DFT results

* bare TiN (100) substrate, C atom (in C9H21O3Ti; bonded to 3 H and C; one of 6 alike) of the adsorbed product of the step Ti(OiPr)4 → Ti(OiPr)3* + OiPr*, coverage 0.86 per nm²: RPBE ΔSCF on r²SCAN+rVV10 geometries (remark: not checked against measurements; not fully relaxed in its magnetic state; the product may have lower forms; the hole is probably overscreened in this small cell) core-level C 1s binding-energy shift (relative to C bonded to 3 H and C in gaseous Ti(OiPr)4, after adding the adsorbate-free surface's work function) -1.36 eV
* rutile tin dioxide [No. 136], rhenium-on-tin substitution, charge +2, spin 1/2, about D2h symmetry, nucleus: O with 3 Sn at 2.04 to 2.07 Å, 5.67 Å from the atom with the most spin, mean of 4 alike: r²SCAN on HSE06 geometries ¹⁷O quadrupolar coupling constant CQ 6.39 MHz, ∫(ρ↑ − ρ↓) dV over the atom's Voronoi cell 0.001 electrons
* initially clean Rh(100) after adsorption of 7.0 S atoms per nm², 1.15 nm² cell: RPBE//r²SCAN+rVV10 (remark: its electronic state is in doubt; r2SCAN+rVV10 missed its lab check on level shifts; r2SCAN+rVV10's magnetism here may be an artefact) φ 4.94 eV, ΔΦ relative to the unmodified surface 0.02 eV
* atomic Cl on the Ni-terminated δ-Ni2Si(100) surface, axes b < a < c, 1.9 Cl atoms/nm², most stable site: rev-vdW-DF2 max. host atom displacement 0.44 angstrom, host strain energy E_strain 0.34 eV
* Cu(100), with half a layer of Cl in fourfold hollows (c(2×2)), recoil ejection of CuCl from the surface, kick along the outward normal to the group CuCl as a whole with ligands that it shared with its neighbours, which has 8 Cu-Cu, 1 Cu-Cl and 3 Cl-Cu bonds to the surface and whose Cu lies 1.66 Å below the highest atom, 1.01 nm² cell at 0 K: r2SCAN meta-GGA mean length of its Cu-Cu bonds to the surface before the kick 2.53 angstrom, initial length of the Cu–Cl bond to the surface 2.44 angstrom, mean chlorine-copper bond length to the surface before the kick 2.44 angstrom, intragroup Cu-Cl bond length before the kick 2.44 angstrom, Σq_Bader of the group before the kick -0.28 e, Bader charge on the kicked Cu atom before the kick 0.25 e
* amorphous 3:1:1 indium-gallium-zinc oxide, O atom (bonded to 3 In; to 4 In without the defect; 1.90 Å from the defect) at interstitial H (charge -1; as a hydroxyl; nearest metals In at 2.4 Å, In at 2.7 Å, In at 2.7 Å, In at 3.0 Å and Ga at 3.2 Å): r2SCAN meta-GGA (remark: such values missed their lab check; a learned potential made the glass; the structure isn't a minimum in HSE06; it may ionize in a larger cell; metals trap two of the electrons, and in HSE06 such forms are almost never as stable as charge +1) nuclear quadrupole coupling constant C_Q of ¹⁷O -1.37 MHz, asymmetry parameter η of the electric field gradient tensor 0.15
* oxidation of the Ge–Si bond in GeH(SiH3)(OH)-SiH3 (a cluster model of SiGe) by aqueous H2O2 in the presence of HCl, 3 further explicit waters, etchant at 1 mol/L, its parts already together, an alternative to the lowest path found, multistep oxidation: ωB97M-V/C-PCM//B3LYP-D4 (remark: this method missed its lab check; ωB97M-V's barriers for Ge and SiGe are far above those from measured etch rates) largest free energy barrier at 25 °C measured from the reactants or any preceding minimum 82.7 kJ/mol
* clean Si0.5Ge0.5(001)-2×1, band of the twist of SiH2 bonded to two Si (mixed with the wag of SiH2 bonded to two Si; rock of SiH3 bonded to Si; one mode per cell) at the reacting site after the step Si2H6(g) → Si2H5* + H* (at the two atoms of one dimer (bare Si and bare Si)), 2.5 nm² cell: rev-vdW-DF2 (remark: not checked against measurements; the product may have lower forms) IIR per cell (E ⊥ surface) 7.6 km/mol
* 4H-SiC [P63mc], O on C's site next to Ti on Si's site, 4H polytype, charge -1, spin 1/2, on the hexagonal site of C and the quasi-cubic site of Si, about Cs symmetry: r²SCAN on HSE06 geometries total spin population on the C atoms 0.11 electrons, total spin population on the O atoms 0.00 electrons, total spin population on the Si atoms 0.11 electrons, total spin population on the Ti atoms 0.78 electrons
* GaP (F-43m) with a substitutional germanium concentration of 1.5×10²¹ cm⁻³ (6.25% of the gallium sublattice), periodic array of neutral dopants, at the undoped r2SCAN lattice, no spin-orbit coupling: HSE06 on r²SCAN geometries (remark: not checked against measurements; its carriers are neither clearly free nor bound; the conduction band edge is ill-defined) doping-induced shift of the lowest majority-spin CBM sublevel -0.313 eV, spectral weight (lowest level of the split CB edge, majority spin) 65 %, energy shift upon doping of the second-lowest majority-spin level of the split conduction band minimum 0.038 eV, second-lowest split CB-edge level spectral weight, majority spin 30 %
* cubic boron nitride, defect pair of a carbon-on-boron substitution and a magnesium-on-boron substitution, charge -2, atom: C with 3 N at 1.41 to 1.53 Å and 1 B at 1.59 Å, part of the defect: r²SCAN ΔSCF (remark: such values missed their lab check) C 1s XPS chemical shift vs. C on the N site (q = -1) 4.54 eV, initial-state contribution to the C 1s core-level shift relative to substitutional C on the N site in charge state -1 4.83 eV, final-state component of the C 1s CLS (vs. C_N with q = -1) -0.29 eV
* uncoated RuAl(110) substrate, ordered monolayer of the carboxylic acid C13H23F3O2 (R-COOH → RCOO* + ½ H2, R = 12,12,12-trifluorododecyl), 3.99 molecules per nm², 1 per cell: BEEF-vdW on rev-vdW-DF2 geometries (remark: this kind of calculation missed its lab check; r2SCAN+rVV10's magnetism here may be an artefact; such changes were mostly too negative) work function shift ΔΦ on coating 0.26 eV
* bilayer of GaSe-type GaInSe2 (Se-Ga-In-Se from the bottom) in AbbA BccB stacking, sites lettered from the bottom, anions in capitals: HSE06-D3(BJ) on r²SCAN+rVV10 geometries (remark: not checked against measurements) electrostatic potential of the top vacuum region relative to the bottom one -507.3 mV
* amorphous In-Zn-O with In:Zn = 5:1, O atom (bonded to 4 In; 3.19 Å from the defect) at an O vacancy with one H 3.7 Å away (charge -1; as H on metal; the missing O was bonded to 3 In; the metals nearest to the vacant site are In at 1.9 Å, In at 2.0 Å, In at 2.4 Å, In at 2.7 Å and Zn at 4.0 Å): r2SCAN meta-GGA (remark: not checked against measurements; a learned potential made the glass; the structure isn't a minimum in HSE06; it may ionize in a larger cell; metals trap two of the electrons, and in HSE06 such forms are almost never as stable as charge +1; without the cell's charged background, about 0.2 eV higher per unit of positive charge; with the core hole its sign may differ) initial-state contribution to the O 1s binding energy shift from the average over O atoms in the defect-free film -0.01 eV, ΔEB(O 1s, initial state) with respect to the same site in the defect-free cell -0.10 eV
* reaction SiI* → I* + Si* on Si/Ti-terminated C54-TiSi2(131) (axes a < b < c): harmonic transition-state theory on r²SCAN+rVV10//rev-vdW-DF2 (remark: the same calculation in rev-vdW-DF2 missed its lab check on barriers; no saddle was found on the path) log₁₀ of the forward rate constant kf (s⁻¹) at 200 °C 13.0, log₁₀ of the forward rate constant kf (s⁻¹) at 300 °C 13.1, log₁₀ of the forward rate constant kf (s⁻¹) at 400 °C 13.1, log₁₀(k_−1/s⁻¹), reverse step, per site with θ = 1 for each reacting adsorbate, T = 300 °C 8.5
* bare (010) β-Ga2O3, surface Ga atom (bonded to 5 O; 1.7 Å below the adsorbate-free surface's top heavy atom) beside reacted AlEt3 (split into C4H10Al (on Ga and O) and C2H5 (on Ga)), coverage 0.73 per nm²: PBEsol ΔSCF on r²SCAN+rVV10 geometries (remark: its lab check passed, but had no case like this; the surface is metastable, as it has a lower form; other products may be lower) Ga 2p3/2 CLS relative to the substrate component 0.39 eV
* β-Si3N4 [P63/m], Se on N's site, charge +2, spin 1/2, on the N site with 3 Si at a mean 1.73 Å, about C3h symmetry, nucleus: N with 3 Si at 1.73 Å, 5.76 Å from the atom with the most spin, mean of 2 alike: PBEsol on HSE06 geometries ¹⁴N isotropic hyperfine coupling constant 0.61 MHz, axial part b of the ¹⁴N hyperfine interaction (A∥ = a_iso + 2b) 0.97 MHz, CQ(¹⁴N) -1.89 MHz, ∫(ρ↑ − ρ↓) dV over the atom's Voronoi cell 0.018 electrons
* 2H-aluminum nitride, gold-on-aluminum substitution, net spin 2 μB at charge 0 and 1 μB at charge -1: r2SCAN meta-GGA ΔQ (0/-1) 1.78 amu^½ Å, largest atomic displacement between the 0 and -1 charge states 0.11 angstrom
* NbSi2 (niobium disilicide) [No. 180], vacancy-mediated cadmium diffusion, on Si's site, paired with a vacancy of Si, rich limits set by the pure elements or spontaneous vacancies, ignoring other compounds: optB86b-vdW on r²SCAN geometries (remark: the same calculation in r2SCAN missed its lab check; diffusion in real samples may be far faster) Nb-rich activation energy for diffusion via equilibrium vacancies 2.32 eV, Si-rich activation energy for diffusion via equilibrium vacancies 3.12 eV
* borosilicate glass with four B to 15 Si (modelled as Si30B8O72), reaction Si-O + NH3 → Si-NH2 + H-O of one molecule with one Si-O bond, lowest found in a search over such bonds: PBE0-D3(BJ) on r²SCAN+rVV10 geometries (remark: the same calculation in r2SCAN+rVV10 missed its lab check on reaction energies; the glass is a bond-switching model) energy of reaction from the separated gas molecule and glass, negative when energetically favored -0.35 eV
* Mo (molybdenum) [No. 229], substitutional Ga on the Mo site at the 1/2⟨111⟩ 71° mixed dislocation, Burgers vector 1/2⟨111⟩, line along ⟨111⟩, glide plane (110), one defect per 8.1 Å of line: DFT (PBEsol) Ga nearest-neighbour distance in bulk 2.74 angstrom, Löwdin partial charge of Ga in bulk material -0.84 e
* gas-phase reaction between MoOCl4 and HF yielding the addition product Mo(OH)Cl4F: transition-state theory with Eckart tunneling on r²SCAN-D4//ωB97X-D3(BJ) (remark: not checked against measurements; may be far slower at low pressure) log10 k at 100 °C (high-pressure limit, k in cm³ molecule⁻¹ s⁻¹) -24.0, log10 k at 200 °C (high-pressure limit, k in cm³ molecule⁻¹ s⁻¹) -21.7, log10 k at 300 °C (high-pressure limit, k in cm³ molecule⁻¹ s⁻¹) -20.2, log10 k at 400 °C (high-pressure limit, k in cm³ molecule⁻¹ s⁻¹) -19.1
* amorphous In-Zn-O with In:Zn = 1:3, O atom (bonded to 1 In and 3 Zn; 2.90 Å from the defect) at an O vacancy holding one H (charge +1; as H on metal; the missing O was bonded to 1 In and 3 Zn; nearest metals Zn at 2.0 Å, Zn at 2.1 Å, In at 2.4 Å, Zn at 2.8 Å and Zn at 3.4 Å): HSE06 on r²SCAN geometries (remark: such values missed their lab check; a learned potential made the glass) nuclear quadrupole coupling constant C_Q of ¹⁷O 0.78 MHz
* amorphous In-Ga-Zn oxide (In:Ga:Zn = 4:2:3), O atom (neighbours Ga at 1.91 Å (which has 4 O), Zn at 2.03 Å (4 O), In at 2.11 Å (4 O), In at 2.22 Å (5 O); 2.43 Å from the defect) at an O vacancy (charge +2; the missing O was bonded to 2 In, 1 Ga and 1 Zn; nearest metals In at 2.0 Å, Zn at 2.3 Å, Ga at 2.3 Å, In at 2.7 Å and In at 3.4 Å), 1 eV broadening, energy scale calibrated to ZnO's measured peak: LAK with a full core hole on r²SCAN geometries (remark: not checked against measurements; a learned potential made the glass; the structure isn't a minimum in HSE06) O K-edge XAS peak cross-section (1st of 2 peaks) 0.96 Mb, O K-edge XAS intensity at the top of peak 2 of 2 (as a cross section) 0.51 Mb
* Ga dangling bond (backed by three N) with added NH2 near the interface of Al2O3 on Al0.25Ga0.75N(0001), 0.8 Å into the Al0.25Ga0.75N from interface 1, the Ga face, (0001), of Al0.25Ga0.75N against Al2O3: HSE06 hybrid DFT (remark: one site in one model; the site was built around H, so may be tight; a lower structure may be missing; the passivant also bonds to other atoms; its depth differs with its charge; not checked against measurements) ΔE_pass vs. N2 and H2 molecules, Fermi level at the Al0.25Ga0.75N midgap (exothermic < 0) -0.51 eV, energy of passivation by NH3 with release of 1/2 H2 (exothermic if negative), Fermi level at mid-gap of Al0.25Ga0.75N 0.60 eV
* 2H-tungsten diselenide [No. 194], selenium vacancy, net spin 0 μB at charge 0 and 1 μB at charge -1: HSE06 hybrid DFT (remark: such values missed their lab check) Franck–Condon relaxation energy in charge state 0 after a vertical transition from charge state -1 0.11 eV, Huang-Rhys parameter for charge state 0, from the relaxed geometry of charge state -1 8.2, energy of the effective phonon mode at charge 0, 1D configuration coordinate for the 0/-1 transition 14 meV, Franck–Condon relaxation energy in charge state -1 after a vertical transition from charge state 0 0.12 eV, Huang-Rhys parameter for charge state -1, from the relaxed geometry of charge state 0 8.5, energy of the effective phonon mode at charge -1, 1D configuration coordinate for the 0/-1 transition 14 meV
* Mg substituting for Ti in amorphous Ti35Al15N50, mean over sites: PBEsol on r²SCAN geometries (remark: not checked against measurements; a learned potential made the glass; some hops end in hardly any well; sites were chosen for an easy hop of the host's atom) hopping barrier to a neighbouring vacant Ti site 0.32 eV
* amorphous In-Zn-O with In:Zn = 2:1, O atom (neighbours In at 2.13 Å (which has 5 O), In at 2.22 Å (5 O), In at 2.25 Å (5 O), In at 2.31 Å (6 O); 2.76 Å from the defect) at an O vacancy (charge +2; the missing O was bonded to 3 In; nearest metals In at 2.2 Å, In at 2.2 Å, In at 2.8 Å, In at 3.3 Å and In at 3.6 Å), 1 eV broadening, energy scale calibrated to ZnO's measured peak: r²SCAN with half a core hole (remark: not checked against measurements; a learned potential made the glass; includes a lasting rearrangement of the glass) O K-edge XAS peak cross-section (1st of 3 peaks) 1.57 Mb, O K-edge XAS intensity at the top of peak 2 of 3 (as a cross section) 0.69 Mb, σ_peak (O K-edge XAS, peak 3 of 3) 0.62 Mb
* N interstitial near the SiO2/Si3N4 interface, 1.2 Å into the amorphous SiO2 from interface 1, bonded to 1 N at charge +3, bonded to 3 Si at charge -3, Fermi level at the VBM of amorphous Si3N4, against N2 molecules: r2SCAN meta-GGA (remark: one site in one model; the defect moves or rebonds away from this site; not checked against measurements) formation energy (q = 0) 2.75 eV
* amorphous 2:3:1 indium-gallium-zinc oxide, H on metal at interstitial H (charge -1): r2SCAN meta-GGA (remark: such values missed their lab check, which had only other elements; a learned potential made the glass; some sites aren't minima in HSE06; some sites include a lasting rearrangement of the glass; most sites probably have a lower form) mean abs(C_Q) of ²H over 6 sites coordinated by 2 In 0.055 MHz, average of abs(C_Q) for hydrogen-2 over the 9 sites where it is bound to 1 In and 1 Ga 0.062 MHz
* ordered Hf0.5Zr0.5O2 [No. 7], defect pair of an aluminum-on-zirconium substitution and an yttrium-on-zirconium substitution, polar orthorhombic phase, Hf and Zr in alternate (001) planes, charge -1, spin 1/2, about C1 symmetry: DD-PBE0 on HSE06 geometries (remark: this charge is never the stable one) total spin population on the Al atoms -0.01 electrons, total spin population on the Hf atoms -0.01 electrons, total spin population on the O atoms 1.02 electrons, total spin population on the Y atoms 0.00 electrons, total spin population on the Zr atoms 0.00 electrons
* Ti2AlC [P63/mmc], Be on Al's site: RPBE on r²SCAN geometries (remark: not checked against measurements) dissolution energy of Be with elemental bulk Be and Al as reference states 1.54 eV